Calculated properties

Au diffusion along the Σ5 (310)[001] symmetric tilt grain boundary in fcc Rh by r2SCAN meta-GGA (remark: this method missed its lab check) → energy of substitutional Au above the most favourable Au configuration there 0.00 eV, energy of the Au–vacancy complex on Rh sites above the most stable Au configuration there 1.06 eV, excess energy of interstitial or interstitialcy Au over the most favorable Au state there 1.04 eV
HfO2 (monoclinic, (001) orientation) on SiO2 (amorphous), O atom (bonded to 2 Hf at 1.92 to 1.97 Å with an angle of 109°; 3.2 Å from the defect's centre; 0.3 Å into the monoclinic HfO2 from the interface) at an O vacancy (charge -2; 3.5 Å into the monoclinic HfO2 from the interface) in a stack by r²SCAN ΔSCF on HSE06 geometries (remark: atoms' shifts narrowly missed their lab check; one small model of the interface) → O 1s core-level shift relative to the mean binding energy inside the defect-free monoclinic HfO2 -1.74 eV